Calculated properties

a-InGaZnO (In:Ga:Zn = 1:4:1), O atom (bonded to 1 In and 2 Ga; 3.08 Å from the defect) at an O vacancy (charge +2; the missing O was bonded to 3 Ga; nearest metals Ga at 2.3 Å, Ga at 2.3 Å, Ga at 2.9 Å, Zn at 3.0 Å and Ga at 3.0 Å)
functional: r2SCAN
remark: such values missed their lab check; a learned potential made the glass; includes a lasting rearrangement of the glass
¹⁷O C_Q: 5.83 MHz
quadrupole asymmetry parameter η: 0.24

low-density amorphous InGaZnO4 (5.53 g/cm³), O atom (bonded to 1 In and 2 Ga; 3.85 Å from the defect) at two interstitial H from a split H2 (charge 0; as one H on metal and a hydroxyl; the metals nearest to either H are Zn at 1.7 Å, Zn at 1.7 Å, Zn at 2.3 Å, Ga at 2.4 Å and Ga at 2.6 Å)
functional: HSE06 on r²SCAN geometries
remark: such values missed their lab check; a learned potential made the glass
¹⁷O C_Q: 6.39 MHz

amorphous ternary oxide containing indium and gallium in a mole ratio of 2 to 1, O atom (bonded to 2 In and 1 Ga; to 3 In and 1 Ga without the defect; 1.57 Å from the defect) at an O vacancy holding two H (charge +2; as one H on metal and a hydroxyl; the missing O was bonded to 2 In and 2 Ga; nearest metals Ga at 1.8 Å, Ga at 1.9 Å, In at 2.7 Å, In at 3.2 Å and Ga at 3.5 Å)
functional: HSE06 on r²SCAN geometries
remark: such values missed their lab check; a learned potential made the glass; includes a lasting rearrangement of the glass
¹⁷O C_Q: 3.45 MHz

amorphous ternary oxide containing indium and gallium in a mole ratio of 1 to 5, O atom (bonded to 3 Ga at 1.88 to 1.96 Å), defect-free quenched configuration #6
functional: HSE06 on r²SCAN geometries
remark: such values missed their lab check; a learned potential made the glass
¹⁷O C_Q: 5.92 MHz

a-InGaZnO (In:Ga:Zn = 3:1:1), O atom (bonded to 3 In and 2 Zn; to 3 In and 1 Zn without the defect; 3.70 Å from the defect) at an O vacancy holding one H (charge -1; as H on metal; the missing O was bonded to 2 In and 1 Ga; nearest metals In at 2.0 Å, Ga at 2.2 Å, In at 2.3 Å, In at 3.4 Å and Ga at 3.6 Å)
functional: r2SCAN
remark: such values missed their lab check; a learned potential made the glass; metals trap two of the electrons, and in HSE06 such forms are almost never as stable as charge +1
¹⁷O C_Q: -2.35 MHz
quadrupole asymmetry parameter η: 0.77

amorphous Ga2O3, O atom (bonded to 3 Ga at 1.85 to 1.95 Å) (the highest in coupling of 4 such), defect-free quenched configuration #7
functional: r2SCAN
remark: such values missed their lab check; a learned potential made the glass
¹⁷O C_Q: 5.86 MHz
quadrupole asymmetry parameter η: 0.34

amorphous In-Ga-Zn oxide (In:Ga:Zn = 3:2:1), O atom (bonded to 2 In, 1 Ga and 1 Zn; 3.32 Å from the defect) at an O vacancy (charge +2; the missing O was bonded to 1 In, 2 Ga and 1 Zn; nearest metals In at 2.3 Å, Ga at 2.3 Å, Ga at 2.4 Å, Zn at 2.9 Å and Ga at 3.0 Å)
functional: HSE06 on r²SCAN geometries
remark: such values missed their lab check; a learned potential made the glass
¹⁷O C_Q: -2.88 MHz

amorphous In-Ga-Zn oxide (In:Ga:Zn = 1:2:1), O atom (bonded to 2 Ga and 1 Zn; 2.76 Å from the defect) at an O vacancy holding one H (charge +1; as H on metal; the missing O was bonded to 2 Ga and 1 Zn; nearest metals Ga at 1.6 Å, Zn at 2.6 Å, Ga at 2.7 Å, Ga at 2.9 Å and Ga at 3.1 Å)
functional: r2SCAN
remark: such values missed their lab check; a learned potential made the glass
¹⁷O C_Q: 5.72 MHz
quadrupole asymmetry parameter η: 0.30

a-InGaZnO (In:Ga:Zn = 2:3:1), O atom (bonded to 1 In, 1 Ga and 1 Zn; to 1 In, 2 Ga and 1 Zn without the defect; 3.03 Å from the defect) at an O vacancy (charge +2; the missing O was bonded to 1 In, 2 Ga and 1 Zn; nearest metals In at 2.0 Å, Ga at 2.0 Å, Zn at 2.2 Å, Ga at 2.4 Å and Ga at 3.4 Å)
functional: LAK on r²SCAN geometries
remark: such values missed their lab check; a learned potential made the glass; includes a lasting rearrangement of the glass
¹⁷O C_Q: 3.77 MHz

amorphous ternary oxide containing gallium and zinc in a mole ratio of 1 to 5, O atom (bonded to 4 Zn; 3.71 Å from the defect) at an O vacancy holding two H (charge +2; as one H on metal and a hydroxyl; the missing O was bonded to 1 Ga and 3 Zn; nearest metals Ga at 1.7 Å, Zn at 2.1 Å, Zn at 2.1 Å, Zn at 2.3 Å and Zn at 3.4 Å)
functional: HSE06 on r²SCAN geometries
remark: such values missed their lab check; a learned potential made the glass; the sign means little, as η is near 1
¹⁷O C_Q: -2.05 MHz

amorphous ternary oxide containing gallium and zinc in a mole ratio of 1 to 1, O atom (bonded to 1 Ga and 3 Zn; 3.94 Å from the defect) at interstitial H (charge -1; as a hydroxyl; nearest metals Ga at 2.4 Å, Zn at 2.5 Å, Zn at 2.5 Å, Ga at 2.8 Å and Ga at 3.0 Å)
functional: r2SCAN
remark: such values missed their lab check; a learned potential made the glass; metals trap two of the electrons
¹⁷O C_Q: -1.71 MHz
quadrupole asymmetry parameter η: 0.26

a-InGaZnO (In:Ga:Zn = 5:1:6), O atom (bonded to 1 In, 1 Ga and 1 Zn; 2.91 Å from the defect) at an O vacancy holding one H (charge -1; as H on metal; the missing O was bonded to 4 Zn; nearest metals Zn at 1.8 Å, Zn at 1.9 Å, Zn at 2.1 Å, Zn at 2.1 Å and Ga at 3.5 Å)
functional: LAK on r²SCAN geometries
remark: such values missed their lab check; a learned potential made the glass; it may ionize in a larger cell; metals trap two of the electrons, and in HSE06 such forms are almost never as stable as charge +1
¹⁷O C_Q: 5.16 MHz

amorphous In-Zn oxide (In:Zn = 1:2), O atom (bonded to 1 In and 3 Zn; 2.93 Å from the defect) at an O vacancy holding one H (charge +1; as H on metal; the missing O was bonded to 2 In and 1 Zn; nearest metals Zn at 1.8 Å, In at 2.0 Å, In at 2.3 Å, In at 3.2 Å and Zn at 3.5 Å)
functional: r2SCAN
remark: such values missed their lab check; a learned potential made the glass; the sign means little, as η is near 1
¹⁷O C_Q: 2.29 MHz
quadrupole asymmetry parameter η: 0.98

a-InGaZnO (In:Ga:Zn = 2:1:1), O atom (bonded to 2 Ga and 1 Zn; to 1 In, 2 Ga and 1 Zn without the defect; 1.63 Å from the defect) at an O vacancy (charge +2; the missing O was bonded to 2 Ga and 1 Zn; nearest metals Ga at 1.8 Å, Zn at 1.9 Å, Ga at 2.7 Å, Ga at 2.7 Å and Ga at 3.4 Å)
functional: r2SCAN
remark: such values missed their lab check; a learned potential made the glass
¹⁷O C_Q: 4.89 MHz
quadrupole asymmetry parameter η: 0.80

amorphous ternary oxide containing gallium and zinc in a mole ratio of 2 to 1, O atom (bonded to 2 Ga and 1 Zn; 3.05 Å from the defect) at an O vacancy (charge +2; the missing O was bonded to 2 Ga and 1 Zn; nearest metals Ga at 2.3 Å, Ga at 2.5 Å, Ga at 2.6 Å, Zn at 3.1 Å and Ga at 3.4 Å)
functional: r2SCAN
remark: such values missed their lab check; a learned potential made the glass
¹⁷O C_Q: 6.37 MHz
quadrupole asymmetry parameter η: 0.13

amorphous In-Ga-Zn oxide (In:Ga:Zn = 4:1:1), O atom (bonded to 1 In, 1 Ga and 1 Zn; to 1 In, 1 Ga and 2 Zn without the defect; 3.91 Å from the defect) at interstitial H (charge +1; as a hydroxyl; nearest metals Ga at 2.3 Å, Ga at 2.6 Å, In at 2.7 Å, Zn at 3.2 Å and In at 3.2 Å)
functional: HSE06 on r²SCAN geometries
remark: such values missed their lab check; a learned potential made the glass
¹⁷O C_Q: -3.11 MHz